Calculated properties

Compound	System	Theory	on-site IFC of P (softest axis) [eV/Å²]	Intermediate principal on-site spring constant k_mid of phosphorus [eV/Å²]	P self-force constant along the stiffest principal axis [eV/Å²]
zinc-blende boron nitride	substitutional P impurity at the B site (P_B), charge +1, 1 unpaired electron	DFT (r2SCAN)	32.3	54.7	54.7